PBEsol gives LaBiPbSnO6 in R3 (remark: doubtful: the cell and its end members may not have kept one structure) an energy of mixing ΔE_mix (reference states: La2PbSnO6 and Bi2PbSnO6, both in space group R3) of 4.781 meV atom⁻¹.